Calculated properties

r²SCAN gives La3Pd2Pt7 in R-3m a mean interband ε2 from 800 to 2500 nm of 38.